{"compound": "a Si dangling bond (backed by three N) with added F near the interface of Si3N4 on the polar faces of Al0.25Ga0.75N", "system": "1.0 Å into the amorphous Si3N4 from interface 2, the N face, (000-1), of Al0.25Ga0.75N against Si3N4", "method": "HSE06", "remark": "one site in one model", "total spin magnetization in charge state 0 [μ_B]": 0.00, "distance from the F atom to its nearest bonded neighbor, Si, in the 0 charge state [Å]": 1.605, "net atomic charge on the F atom from IAO population analysis, charge state 0 [e]": -0.53}